Formula; Case; Functional; Remark; Result
indium gallium oxide (amorphous, 1 In per 5 Ga); Ga atom (bonded to 4 O at 1.83 to 1.88 Å) (the lower in coupling of 2 such), defect-free, quenched sample 5; HSE06 on r2SCAN geometries; "such values missed their lab check; a learned potential made the glass"; nuclear quadrupole coupling constant C_Q of ⁷¹Ga -16.8 MHz
indium gallium oxide (amorphous, 2 In per 1 Ga); "Ga atom (bonded to 4 O; 3.39 Å from the defect) at an O vacancy (charge +2; the missing O was bonded to 2 In and 2 Ga; nearest metals In at 1.8 Å, Ga at 2.1 Å, In at 2.2 Å, Ga at 2.6 Å and Ga at 3.4 Å)"; HSE06 on r2SCAN geometries; "such values missed their lab check; a learned potential made the glass; includes a lasting rearrangement of the glass"; nuclear quadrupole coupling constant C_Q of ⁷¹Ga 20.5 MHz
amorphous Ga2O3; "Ga atom (bonded to 5 O; 3.59 Å from the defect) at an O vacancy (charge 0; the missing O was bonded to 2 Ga; nearest metals Ga at 1.4 Å, Ga at 1.6 Å, Ga at 2.7 Å, Ga at 3.6 Å and Ga at 3.6 Å)"; DFT (r2SCAN); "such values missed their lab check; a learned potential made the glass; the sign means little, as η is near 1"; "nuclear quadrupole coupling constant C_Q of ⁷¹Ga -16.2 MHz; ηQ 0.94"
amorphous In-Ga oxide (In:Ga = 1:2); "Ga atom (neighbours O at 1.79, 1.82 and 1.84 Å; H at 1.63 Å; nearest metal In at 3.06 Å; 1.63 Å from the defect) at interstitial H (charge -1; as H on metal; nearest metals Ga at 1.6 Å, In at 1.9 Å, Ga at 2.9 Å, Ga at 3.3 Å and In at 3.6 Å)"; LAK on r2SCAN geometries; "such values missed their lab check; a learned potential made the glass; usually not the lowest form at this charge"; "nuclear quadrupole coupling constant C_Q of ⁷¹Ga 15.7 MHz; ηQ 0.27"
a-InGaZnO (In:Ga:Zn = 1:4:1); "Ga atom (bonded to 4 O; to 5 O without the defect; 2.47 Å from the defect) at an O vacancy holding one H (charge +1; as H on metal; the missing O was bonded to 1 In and 3 Ga; nearest metals Ga at 1.9 Å, Ga at 2.1 Å, Ga at 2.5 Å, In at 2.5 Å and Ga at 3.2 Å)"; LAK on r2SCAN geometries; "such values missed their lab check; a learned potential made the glass"; nuclear quadrupole coupling constant C_Q of ⁷¹Ga 17.3 MHz
a-InGaZnO (In:Ga:Zn = 2:3:1); "Ga atom (bonded to 5 O; to 4 O without the defect; 3.71 Å from the defect) at an O vacancy (charge +2; the missing O was bonded to 2 In, 1 Ga and 1 Zn; nearest metals In at 2.3 Å, Zn at 2.3 Å, In at 2.9 Å, Ga at 2.9 Å and Ga at 3.4 Å)"; HSE06 on r2SCAN geometries; "such values missed their lab check; a learned potential made the glass"; nuclear quadrupole coupling constant C_Q of ⁷¹Ga 8.5 MHz
gallium zinc oxide (amorphous, 1 Ga per 1 Zn); "Ga atom (bonded to 4 O; 2.97 Å from the defect) at an O vacancy (charge 0; the missing O was bonded to 1 Ga and 3 Zn; nearest metals Zn at 1.6 Å, Ga at 1.6 Å, Zn at 1.8 Å, Ga at 3.0 Å and Zn at 3.0 Å)"; LAK on r2SCAN geometries; "such values missed their lab check; a learned potential made the glass"; nuclear quadrupole coupling constant C_Q of ⁷¹Ga 20.4 MHz
gallium zinc oxide (amorphous, 5 Ga per 1 Zn); Ga atom (bonded to 4 O at 1.78 to 1.85 Å), defect-free, quenched sample 4; DFT (r2SCAN); "such values missed their lab check; a learned potential made the glass"; "nuclear quadrupole coupling constant C_Q of ⁷¹Ga -13.0 MHz; ηQ 0.74"
amorphous In-Ga-Zn oxide (In:Ga:Zn = 1:2:1); "Ga atom (bonded to 4 O; 3.70 Å from the defect) at an O vacancy holding one H (charge -1; as H on metal; the missing O was bonded to 1 In, 1 Ga and 1 Zn; nearest metals In at 1.6 Å, Zn at 1.9 Å, Ga at 2.1 Å, Ga at 3.1 Å and Ga at 3.3 Å)"; LAK on r2SCAN geometries; "such values missed their lab check; a learned potential made the glass; it may ionize in a larger cell; metals trap two of the electrons, and in HSE06 such forms are almost never as stable as charge +1; includes a lasting rearrangement of the glass"; nuclear quadrupole coupling constant C_Q of ⁷¹Ga 15.1 MHz
amorphous Ga-Zn oxide (Ga:Zn = 1:2); Ga atom (bonded to 4 O at 1.81 to 1.88 Å) (the higher in coupling of 2 such), defect-free, quenched sample 6; DFT (r2SCAN); "such values missed their lab check; a learned potential made the glass"; "nuclear quadrupole coupling constant C_Q of ⁷¹Ga 15.0 MHz; ηQ 0.88"
gallium zinc oxide (amorphous, 2 Ga per 1 Zn); Ga atom (bonded to 4 O at 1.84 to 1.88 Å), defect-free, quenched sample 5; HSE06 on r2SCAN geometries; "such values missed their lab check; a learned potential made the glass"; nuclear quadrupole coupling constant C_Q of ⁷¹Ga 34.1 MHz
a-InGaZnO (In:Ga:Zn = 3:2:1); "Ga atom (bonded to 5 O; 3.69 Å from the defect) at interstitial H (charge -1; as a hydroxyl; nearest metals Ga at 2.4 Å, Ga at 2.5 Å, Zn at 2.5 Å, In at 2.7 Å and In at 2.7 Å)"; HSE06 on r2SCAN geometries; "such values missed their lab check; a learned potential made the glass; it may ionize in a larger cell; metals trap two of the electrons, and in HSE06 such forms are almost never as stable as charge +1"; nuclear quadrupole coupling constant C_Q of ⁷¹Ga -5.4 MHz
indium gallium oxide (amorphous, 1 In per 1 Ga); "Ga atom (bonded to 4 O; to 5 O without the defect; 2.86 Å from the defect) at an O vacancy holding two H (charge +2; as one H on metal and a hydroxyl; the missing O was bonded to 3 Ga; nearest metals Ga at 1.9 Å, Ga at 2.0 Å, Ga at 2.4 Å, In at 3.3 Å and Ga at 3.3 Å)"; DFT (r2SCAN); "such values missed their lab check; a learned potential made the glass"; "nuclear quadrupole coupling constant C_Q of ⁷¹Ga -23.7 MHz; ηQ 0.72"
a-InGaZnO4 obtained at a quenching rate of 3 K ps⁻¹; "Ga atom (bonded to 4 O; 3.67 Å from the defect) at an O vacancy (charge +2; the missing O was bonded to 1 In, 1 Ga and 1 Zn; nearest metals In at 2.1 Å, Ga at 2.4 Å, Zn at 2.7 Å, Ga at 3.6 Å and Ga at 3.7 Å)"; DFT (r2SCAN); "such values missed their lab check; a learned potential made the glass; includes a lasting rearrangement of the glass; the sign means little, as η is near 1"; "nuclear quadrupole coupling constant C_Q of ⁷¹Ga -19.2 MHz; ηQ 0.91"